Computed values

Formula; Space group; Case; Method; Remark; Result
quartz (SiO2); P3_221, no. 154; complex formed by a H interstitial defect and a substitutional B impurity at the Si site, net spin moment: 1 μB for charge -1, 0 μB for charge -2; HISS; "one charge is never the lowest (negative U); it has rearranged away from the named sites; the pair isn't bound at some charges; one vibration describes it poorly; such barriers missed their lab check, and real ones can be far lower"; "classical electron capture barrier at charge -1 from the configuration coordinate diagram 0.02 eV; activation barrier for capture of an electron at charge -1, Marcus model 0.01 eV; Marcus hole-capture barrier, q = -2 0.99 eV"
4H-SiC; -; substitutional F impurity at the C site, at a cubic (k) C lattice site, total spin moment 0 μB in the +1 charge state and 1 μB in the 0 charge state; HSE06; "from an extrapolated curve; such barriers missed their lab check, and real ones can be far lower"; "classical electron capture barrier at charge +1 from the configuration coordinate diagram 0.02 eV; activation barrier for capture of an electron at charge +1, Marcus model 0.04 eV; Marcus hole-capture barrier, q = 0 2.30 eV"
β-Si3N4; P6_3/m, no. 176; substitutional Cd impurity at the Si site, net spin moment: 1 μB for charge +1, 2 μB for charge 0; r²SCAN; "the spin is unsure; a lower electronic state was found; one vibration describes it poorly; the carrier changes its orbital on the way; one charge would lose its carrier to a band; such barriers missed their lab check, and real ones can be far lower"; classical electron capture barrier at charge +1 from the configuration coordinate diagram 1.39 eV
wurtzite GaN; P63mc; Cr on Ga's site, net spin 3 μB at charge 0 and 4 μB at charge -1; HSE06; "from an extrapolated curve; such barriers missed their lab check, and real ones can be far lower"; classical barrier for hole capture at charge state -1 (configuration-coordinate diagram) 1.69 eV
hexagonal La2O3; P-3m1; interstitial H, net spin 1 μB at charge 0 and 0 μB at charge -1, in a metastable form at charge 0; HSE06; "one charge is never the lowest (negative U); the host also self-traps holes; from an extrapolated curve; such barriers missed their lab check, and real ones can be far lower"; classical barrier for hole capture at charge state -1 (configuration-coordinate diagram) 0.08 eV
monoclinic HfO2; P21/c; Tc on Hf's site, net spin 2 μB at charge -1 and 1 μB at charge -2; HSE06; such barriers missed their lab check, and real ones can be far lower; "classical electron capture barrier at charge -1 from the configuration coordinate diagram 0.00 eV; activation barrier for capture of an electron at charge -1, Marcus model 0.00 eV"
InGaZnO4; P2/m; vacancy of O next to a vacancy of O, with its cations ordered, on the O site with 3 In + 1 Zn neighbours at a mean 2.12 Å and the O site with 3 In + 1 Zn neighbours at a mean 2.12 Å, net spin 1 μB at charge +1 and 0 μB at charge 0, in a metastable form at charge 0; DD-r2SCAN; "one charge is never the lowest (negative U); such barriers missed their lab check, and real ones can be far lower"; "classical electron capture barrier at charge +1 from the configuration coordinate diagram 0.11 eV; activation barrier for capture of an electron at charge +1, Marcus model 0.11 eV; classical barrier for hole capture at charge state 0 (configuration-coordinate diagram) 2.01 eV; Marcus hole-capture barrier, q = 0 1.78 eV"
HfZrO4; Pc; W on Hf's site, net spin 0 μB at charge +2 and 1 μB at charge +1; DD-r2SCAN; "the host also self-traps holes; such barriers missed their lab check, and real ones can be far lower"; "classical barrier for hole capture at charge state +1 (configuration-coordinate diagram) 1.61 eV; Marcus hole-capture barrier, q = +1 1.37 eV"
Si; -; complex formed by a H interstitial defect and an Ag substitutional, net spin moment: 1 μB for charge +1, 2 μB for charge 0; DD-r2SCAN; "the spin is unsure; from an extrapolated curve; such barriers missed their lab check, and real ones can be far lower"; classical barrier for hole capture at charge state 0 (configuration-coordinate diagram) 0.02 eV
AlN; -; substitutional Zn impurity at the Al site, net spin moment: 2 μB for charge +1, 1 μB for charge 0; HSE06; such barriers missed their lab check, and real ones can be far lower; "classical barrier for hole capture at charge state 0 (configuration-coordinate diagram) 0.08 eV; Marcus hole-capture barrier, q = 0 0.08 eV"
monoclinic Ga2O3; -; Ga vacancy, Ga site, CN = 4 (O), d_avg = 1.84 Å, M = 2 μB (q = -1), 1 μB (q = -2), metastable at q = -2; HSE06; "one charge is never the lowest (negative U); the carrier changes its orbital on the way; the host also self-traps holes; from an extrapolated curve; such barriers missed their lab check, and real ones can be far lower"; classical barrier for hole capture at charge state -2 (configuration-coordinate diagram) 0.24 eV
alpha-Al2O3; R-3c; interstitial Ru, net spin 0 μB at charge +2 and 1 μB at charge +1; HISS; "from an extrapolated curve; such barriers missed their lab check, and real ones can be far lower"; classical electron capture barrier at charge +2 from the configuration coordinate diagram 0.40 eV
Ge; -; Au substitutional, net spin moment: 0 μB for charge -1, 1 μB for charge -2; r²SCAN; "the spin is unsure; one charge would lose its carrier to a band; from an extrapolated curve; such barriers missed their lab check, and real ones can be far lower"; classical barrier for hole capture at charge state -2 (configuration-coordinate diagram) 0.73 eV
ZnO; -; complex formed by a H interstitial defect and an O vacancy, spin state with total moment 0 μB for defect charge +3 and 1 μB for defect charge +2, metastable form of the defect at charge +2; HISS; "one charge is never the lowest (negative U); the pair isn't bound at some charges; from an extrapolated curve; such barriers missed their lab check, and real ones can be far lower"; "classical electron capture barrier at charge +3 from the configuration coordinate diagram 0.00 eV; activation barrier for capture of an electron at charge +3, Marcus model 0.01 eV; Marcus hole-capture barrier, q = +2 0.35 eV"
InP; -; substitutional Au impurity at the In site, net spin moment: 1 μB for charge -1, 0 μB for charge -2; HISS; such barriers missed their lab check, and real ones can be far lower; "classical electron capture barrier at charge -1 from the configuration coordinate diagram 0.57 eV; activation barrier for capture of an electron at charge -1, Marcus model 0.54 eV; Marcus hole-capture barrier, q = -2 1.08 eV"
Si2N2O; Cmc21; interstitial H, net spin 1 μB at charge 0 and 0 μB at charge -1; r²SCAN; "one charge is never the lowest (negative U); one vibration describes it poorly; from an extrapolated curve; such barriers missed their lab check, and real ones can be far lower"; classical barrier for hole capture at charge state -1 (configuration-coordinate diagram) 0.18 eV
zinc-blende SiGe; F-43m; interstitial H, an ordered alloy, net spin 0 μB at charge +1 and 1 μB at charge 0, in a metastable form at charge 0; r²SCAN; "one charge is never the lowest (negative U); from an extrapolated curve; such barriers missed their lab check, and real ones can be far lower"; classical electron capture barrier at charge +1 from the configuration coordinate diagram 0.17 eV